At the optB88-vdW//rev-vdW-DF2 level, surface-mediated loss of the CH3C(O)CHC(CH2)O ligand, Cu(CH3C(O)CHC(CH2)O)* → Cu* + CH3C(O)CHC(CH2)O*, on Al-terminated θ-CuAl2(001) (remark: the same calculation in rev-vdW-DF2 missed its lab check) shows an activation barrier from the adsorbed reactant of 0.20 eV.